Calculated properties

Crystal; Space group; Method; Remark; me* [m0]
trigonal Ba₂SrSn₃O₉; P3̄m1; PBE; -; 0.14
BiInSe3; R3m; LDA; doubtful; 0.22